## amorphous In-Ga-Zn oxide (In:Ga:Zn = 4:2:3), In atom (neighbours O at 2.02, 2.15, 2.15, 2.23 and 2.37 Å; nearest metal Zn at 2.96 Å; 2.27 Å from the defect) at an O vacancy holding one H (charge 0; as H on metal; the missing O was bonded to 1 In, 1 Ga and 2 Zn; nearest metals In at 1.7 Å, In at 2.2 Å, In at 2.3 Å, Zn at 2.9 Å and Ga at 3.4 Å)
HSE06 on r2SCAN geometries results
remark: a learned potential made the glass; this form is never the stable one in HSE06
s-projected atomic spin population (PAW sphere): 0.022 electrons
atomic p spin population (PAW sphere): 0.029 electrons
nd↑ − nd↓ in the atom's PAW sphere: 0.010 electrons

## indium gallium oxide (amorphous, 1 In per 5 Ga), Ga atom (neighbours O at 1.82, 1.84, 1.85 and 1.85 Å; nearest metal Ga at 3.01 Å; 4.63 Å from the defect) at an O vacancy (charge +1; the missing O was bonded to 1 In and 2 Ga; nearest metals Ga at 1.9 Å, In at 2.2 Å, Ga at 2.4 Å, Ga at 3.4 Å and Ga at 3.7 Å)
DFT-r2SCAN results
remark: a learned potential made the glass; this form is never the stable one in HSE06
s-projected atomic spin population (PAW sphere): 0.003 electrons
atomic p spin population (PAW sphere): 0.002 electrons
nd↑ − nd↓ in the atom's PAW sphere: 0.001 electrons

## amorphous InGaZnO4 quenched at 3 K/ps, Zn atom (neighbours O at 1.91, 1.94, 2.07 and 2.11 Å; nearest metal Zn at 2.84 Å; 5.12 Å from the defect) at an O vacancy holding two H (charge +1; as H2; the missing O was bonded to 1 In, 1 Ga and 1 Zn; nearest metals In at 2.1 Å, Zn at 2.4 Å, Zn at 2.9 Å, Ga at 3.0 Å and Ga at 3.2 Å)
HSE06 on r2SCAN geometries results
remark: a learned potential made the glass; it may ionize in a larger cell; this form is never the stable one in HSE06
s-projected atomic spin population (PAW sphere): 0.009 electrons
atomic p spin population (PAW sphere): 0.004 electrons
nd↑ − nd↓ in the atom's PAW sphere: -0.001 electrons

## gallium zinc oxide (amorphous, 5 Ga per 1 Zn), Ga atom (neighbours O at 1.81, 1.82, 1.82 and 1.93 Å; nearest metal Ga at 2.87 Å; 3.09 Å from the defect) at an O vacancy holding one H (charge 0; as H on metal; the missing O was bonded to 2 Ga and 1 Zn; nearest metals Ga at 1.8 Å, Ga at 2.0 Å, Zn at 2.4 Å, Ga at 3.1 Å and Ga at 3.1 Å)
LAK on r2SCAN geometries results
remark: a learned potential made the glass; this form is never the stable one in HSE06
s-projected atomic spin population (PAW sphere): -0.002 electrons
atomic p spin population (PAW sphere): -0.004 electrons
nd↑ − nd↓ in the atom's PAW sphere: 0.000 electrons

## indium zinc oxide (amorphous, 1 In per 2 Zn), In atom (neighbours O at 2.09, 2.10, 2.12, 2.15 and 2.20 Å; nearest metal Zn at 2.87 Å; 2.54 Å from the defect) at interstitial H (charge 0; as H on metal; nearest metals Zn at 2.2 Å, In at 2.5 Å, In at 2.6 Å, In at 2.9 Å and Zn at 3.0 Å)
HSE06 on r2SCAN geometries results
remark: a learned potential made the glass; the structure isn't a minimum in HSE06; this form is never the stable one in HSE06
s-projected atomic spin population (PAW sphere): -0.004 electrons
atomic p spin population (PAW sphere): -0.003 electrons
nd↑ − nd↓ in the atom's PAW sphere: 0.002 electrons

## amorphous oxide with a metal composition of In:Ga:Zn = 2:1:3, Zn atom (neighbours O at 1.89, 1.96 and 2.16 Å; H at 1.69 Å; nearest metal Ga at 2.64 Å; 1.69 Å from the defect) at an O vacancy holding one H (charge 0; as H on metal; the missing O was bonded to 2 In, 1 Ga and 1 Zn; nearest metals Zn at 2.1 Å, In at 2.2 Å, In at 2.2 Å, Ga at 2.2 Å and Zn at 3.4 Å)
DFT-r2SCAN results
remark: a learned potential made the glass; this form is never the stable one in HSE06
s-projected atomic spin population (PAW sphere): 0.009 electrons
atomic p spin population (PAW sphere): 0.015 electrons
nd↑ − nd↓ in the atom's PAW sphere: 0.007 electrons

## amorphous oxide with a metal composition of In:Ga:Zn = 2:1:2, In atom (neighbours O at 2.04, 2.21, 2.23, 2.30 and 2.35 Å; H at 1.93 Å; nearest metal Ga at 3.00 Å; 1.93 Å from the defect) at an O vacancy holding one H (charge 0; as H on metal; the missing O was bonded to 3 In and 1 Ga; nearest metals Ga at 1.8 Å, In at 2.4 Å, In at 2.5 Å, In at 2.6 Å and Ga at 3.4 Å)
HSE06 on r2SCAN geometries results
remark: a learned potential made the glass; it may ionize in a larger cell; this form is never the stable one in HSE06
s-projected atomic spin population (PAW sphere): 0.003 electrons
atomic p spin population (PAW sphere): 0.006 electrons
nd↑ − nd↓ in the atom's PAW sphere: 0.002 electrons

## indium zinc oxide (amorphous, 1 In per 1 Zn), In atom (neighbours O at 2.06, 2.08, 2.15, 2.31 and 2.35 Å; nearest metal Zn at 2.94 Å; 5.23 Å from the defect) at an O vacancy (charge +1; the missing O was bonded to 2 In and 3 Zn; nearest metals Zn at 1.9 Å, In at 2.2 Å, Zn at 2.4 Å, Zn at 2.6 Å and In at 2.6 Å)
LAK on r2SCAN geometries results
remark: a learned potential made the glass; it may ionize in a larger cell; this form is never the stable one in HSE06
s-projected atomic spin population (PAW sphere): 0.002 electrons
atomic p spin population (PAW sphere): 0.001 electrons
nd↑ − nd↓ in the atom's PAW sphere: 0.000 electrons

## amorphous oxide with a metal composition of In:Ga:Zn = 1:1:2, In atom (neighbours O at 2.06, 2.07, 2.07 and 2.07 Å; nearest metal Zn at 3.12 Å; 2.58 Å from the defect) at an O vacancy (charge +1; the missing O was bonded to 2 In and 1 Ga; nearest metals In at 2.1 Å, Ga at 2.5 Å, In at 2.6 Å, Zn at 3.1 Å and In at 4.0 Å)
DFT-r2SCAN results
remark: a learned potential made the glass; this form is never the stable one in HSE06
s-projected atomic spin population (PAW sphere): 0.005 electrons
atomic p spin population (PAW sphere): 0.006 electrons
nd↑ − nd↓ in the atom's PAW sphere: 0.007 electrons

## gallium zinc oxide (amorphous, 2 Ga per 1 Zn), Zn atom (neighbours O at 1.97, 2.09, 2.12, 2.16 and 2.21 Å; nearest metal Zn at 2.82 Å; 2.71 Å from the defect) at an O vacancy holding two H (charge +1; as two H on metals; the missing O was bonded to 2 Ga and 2 Zn; nearest metals Ga at 2.2 Å, Zn at 2.4 Å, Ga at 2.4 Å, Zn at 2.6 Å and Ga at 3.6 Å)
LAK on r2SCAN geometries results
remark: a learned potential made the glass; this form is never the stable one in HSE06
s-projected atomic spin population (PAW sphere): -0.002 electrons
atomic p spin population (PAW sphere): -0.002 electrons
nd↑ − nd↓ in the atom's PAW sphere: 0.001 electrons

## amorphous Ga2O3 (a-Ga2O3), O atom (neighbours Ga at 1.86 Å (which has 4 O), Ga at 1.86 Å (3 O), Ga at 1.90 Å (4 O); 3.14 Å from the defect) at an O vacancy holding one H (charge 0; as H on metal; the missing O was bonded to 3 Ga; nearest metals Ga at 1.6 Å, Ga at 1.8 Å, Ga at 2.0 Å, Ga at 3.2 Å and Ga at 3.4 Å)
DFT-r2SCAN results
remark: a learned potential made the glass; this form is never the stable one in HSE06
s-projected atomic spin population (PAW sphere): 0.007 electrons
atomic p spin population (PAW sphere): 0.041 electrons

## amorphous oxide with a metal composition of In:Ga:Zn = 2:1:1, O atom (neighbours Ga at 1.90 Å (which has 3 O), Zn at 2.02 Å (4 O), In at 2.21 Å (6 O), In at 2.22 Å (6 O); 2.51 Å from the defect) at an O vacancy (charge +1; the missing O was bonded to 1 In and 2 Ga; nearest metals Ga at 1.8 Å, In at 2.0 Å, Ga at 2.2 Å, Zn at 3.4 Å and In at 3.6 Å)
LAK on r2SCAN geometries results
remark: a learned potential made the glass; this form is never the stable one in HSE06
s-projected atomic spin population (PAW sphere): 0.005 electrons
atomic p spin population (PAW sphere): 0.043 electrons